Simulation summary

formula  system  functional  remark  net Al loading per cycle at T = 400 °C [atoms/nm²]  net Ru loading per cycle at T = 400 °C [atoms/nm²]
RuAl film grown by thermal ALD from sequential RuH2(PF3)4 and AlH(CH3)2 exposures, in that order, on Al-terminated RuAl(100)  doses: 10 Pa for 2 s then 100 Pa for 10 s, with 5 s purges  a mean-field microkinetic model on rev-vdW-DF2 (worse than guessing on published processes)  this model missed its lab check; growth from the precursor alone may be false; the cycles deposit an excess of the co-reactant's metal, off the film's composition, with solid AlP favoured; the co-reactant alone keeps depositing its own metal  1800  0.64